First-principles data

Within rev-vdW-DF2, Ir_Rh in the outermost atomic layer of Rh(111) is found to have a z(Ir) − z(top atoms of clean surface) of -0.03 Å, a shift of Ir from its lattice site of 0.03 Å, a distance between Ir and the closest Rh atom of 2.64 Å, a Bader net atomic charge Q(Ir) of -0.16 e and a largest host-lattice atomic displacement u_max of 0.02 Å.